Simulation summary

BiF6Mo in R-3, no. 148 by DFT (r2SCAN) -> largest on-site spin moment 1.991 μ_B